DFT results

tetragonal Si₇Se₁₂S₂ (space group I-4, no. 82), gap: HSE06, wavelength: 193, period: 100, width: 30, height: 150 by r2SCAN with the gap of HSE06, with independent particles -> film's refractive index n at 193 nm 2.26, film's extinction coefficient k at 193 nm 1.20
tetragonal Ga₂GeSe (space group P-4m2, no. 115) by G0W0@r2SCAN (with r2SCAN's spin-orbit coupling added) -> calculated least direct gap by G0W0 with spin-orbit coupling 0.71 eV, calculated excess of the least direct gap over the band gap by G0W0 with spin-orbit coupling 0.00 eV
trigonal MgZr₂H₆ (space group P-3m1, no. 164) by r2SCAN meta-GGA -> volume 9.0 Å³ per atom
Na2Ni3O7 (space group P-1), temperature: 600, bands: hse06, carriers: holes, doping: 19 by phonons at Γ and the response to a field (r2SCAN+U+rVV10) -> static permittivity, as AMSET was given it 10.2, polar phonon's effective energy 46 meV
orthorhombic Cs₆Al₄O₈(O₂) (space group Imm2, no. 44) by r2SCAN meta-GGA -> volume 21.1 Å³ per atom
Th2C3 (space group I-43d) by GGA-PBEsol -> bulk modulus 159 GPa
NH4AlGeO4 (space group Pna21) by r2SCAN meta-GGA -> electrons' distance to the next band at their edge 1.93 eV, holes' least distance to the next band, among the states near their edge 0.00 eV, hole mass in the lightest direction 5.48 mₑ, hole mass in the heaviest direction 10.15 mₑ, distance from the holes' edge to the other spin's 0.00 eV, holes' distance to the next band at their edge 0.18 eV
Ba7Ru2O12 (space group P21) by HSE06 hybrid DFT -> calculated band gap 2.76 eV
monoclinic Li₂NiGeO₄ (space group C2/m, no. 12), temperature: 300 by HSE06 hybrid DFT (remark: without scattering by spins) -> lattice thermal conductivity in its best direction at 300 K by the Boltzmann equation in HSE06 15.53 W/(m K), mean lattice thermal conductivity with one isotope of each element at 300 K by the Boltzmann equation in HSE06 11.61 W/(m K), lattice thermal conductivity along a at 300 K by the Boltzmann equation in HSE06 6.10 W/(m K), lattice thermal conductivity along b at 300 K by the Boltzmann equation in HSE06 15.53 W/(m K), lattice thermal conductivity along c at 300 K by the Boltzmann equation in HSE06 12.72 W/(m K)
AlSe (space group R3m) by r2SCAN+rVV10 -> shear modulus 19 GPa, Young's modulus 47 GPa
tetragonal In₂GeAs (space group P-4m2, no. 115) by r2SCAN meta-GGA -> volume 28.7 Å³ per atom
tetragonal BeAs₂O₆ (space group P4₂/mnm, no. 136) by r2SCAN meta-GGA -> bulk modulus 224 GPa
Zn2Si5O12 (space group P21) by r2SCAN meta-GGA -> shear modulus 33 GPa, Young's modulus 73 GPa
trigonal Au₃Hg (0001) surface (space group P-3m1, no. 164) by r2SCAN meta-GGA -> work function 4.48 eV
WB6O12 (space group R-3) by r2SCAN meta-GGA -> formation energy -2.42 eV per atom
ZnGa2SnN4 (space group I-4) by DD-r2SCANH with spin-orbit coupling -> excess of the least direct gap over the band gap by DD-r2SCANH 0.00 eV